compound  system  functional  remark  reaction energy of the ligand's uptake [eV]
InF3(01-12) surface  reaction In(CO)* + CO(g) → In(CO)2* at a top In atom (originally bonded to 6 F), surface area of 1.17 nm² per cell  ωB97M-V//r²SCAN+rVV10  not checked against measurements; a state may be metastable  1.05
6-coordinate surface site on α-AlF3(01-12)  reaction Al(dmae)* + F* + Hdmae(g) → Al(dmae)2* + HF(g) (dmae = 2-dimethylaminoethoxide) at a top Al atom (originally bonded to 6 F), surface area of 1.92 nm² per cell  r²SCAN+rVV10  not checked against measurements; crowded by its periodic images  -0.32